DFT results

According to DD-PBE0, the F_O defect in amorphous InGaZnO₄ with a low mass density of 5.53 g cm⁻³ (mean over sites) (remark: a learned potential made the glass; not checked against measurements; some of the neutral vacancies are shallow in r2SCAN, and may ionise in a larger cell) has a Fermi level, counted upwards from the conduction band minimum, at which the ion takes two electrons and parts into a neutral O vacancy and a distant ion (charge +1) of -0.06 eV.